ordered Ga0.25Al0.75As [Amm2], [100] axis strained uniaxially by +3% by GGA-PBEsol (remark: without LO-TO splitting) -> highest optical phonon frequency at Γ 368 cm⁻¹
wurtzite CdS [P63mc] by PBE+D3 -> harmonic average of the effective mass of holes over crystal directions 0.327 m_e [experimental value: hole mass = 0.8 m_e (wurtzite)]
BaCaHf2O6 [Pm], +2.25% uniaxial strain along [010] by GGA-PBEsol -> atomic volume 14.2 Å³/atom
B1 TiC, [001] axis strained uniaxially by +2% by GGA-PBE -> calculated electronic band gap 0.00 eV
HfPtS4 (hafnium platinum sulfide) [P2/m] by LDA (VWN) (remark: doubtful: the k-points may have missed a band edge, or a crossing of bands) -> electron effective mass m* 0.39 m_e
stishovite (SiO2) [P42/mnm] by AM05 (remark: doubtful: it includes the strain energy of another functional's geometry) -> ΔE_f -2.68 eV/atom [experimental value: formation enthalpy = -874.4 kJ/mol (stishovite, 298 K)]
BiInN2 (bismuth indium nitride) [P4/mmm] by GGA-PBE -> average DOS within approximately ±0.2 eV of the Fermi level 0.203 states/eV per atom, Fermi-surface average of v_F 6.820 10⁵ m/s, modulus of rigidity (Hill average) 71.42 GPa, aggregate Young's modulus Y (VRH) 181.6 GPa, C11 218.8 GPa, C12 92.43 GPa
YSc2AlN4 (yttrium scandium aluminum nitride) [Pm] by GGA-PBEsol -> harmonic average of the effective mass of holes over crystal directions 0.515 m_e